First-principles data

With r2SCAN, we obtain for Zn2VN3 (space group Cmc21) a formation energy of -0.59 eV/atom.
As measured, CdTe (F-43m) has a band gap of 1.44 eV (β, 300 K). Calculations on zinc-blende cadmium telluride with DD-RSH-CAM with spin-orbit coupling yield a calculated band gap of 1.74 eV.
With r2SCAN+D4, we obtain for (C₂H₃N)₂(Br₂) (space group C2/m) a net magnetic moment of 0.00 μB/atom.
Calculations on Li₈Co₃RuO₁₂ (space group P3m1) with r2SCAN+U yield a net magnetic moment of 0.04 μB/atom.
With HSE06, we obtain for Pd₅Cl₁₄ (space group C2/m) a calculated least direct gap of 0.91 eV.
Calculations on CsFeSeS (space group C2/m) with r2SCAN+rVV10 yield a largest atomic moment of 3.26 μB and a magnetisation of 0.00 T.
With DD-r2SCANH, we obtain for MgB₄O₇ (magnesium tetraborate) (space group Pmn2₁) an excess of the least direct gap over the band gap by DD-r2SCANH of 0.48 eV.
With r2SCAN, we obtain for BeCr₂O₄ (beryllium chromite) (space group Pnma) a formation energy of -2.60 eV/atom.